First-principles data

Q: What does r2SCAN+D3(BJ) give for an ultrathin sheet of Hf3 S5 Se3 Zr1 [Pm] (thickness of 2 layers)?
A: The average nearest-neighbor distance ⟨dNN⟩ is 2.569 Å, the thickness d from the bottommost to the topmost atom is 9.272 Å and the average interlayer distance d is 6.051 Å.

Q: What does DFT-PBE give for the (110) surface of chalcopyrite CuGaS2 [I-42d] (7.6 Å film)?
A: The average nearest-neighbor distance ⟨dNN⟩ is 2.266 Å, the film thickness t from the outermost nuclear positions is 6.366 Å and the shortest interatomic distance is 2.218 Å.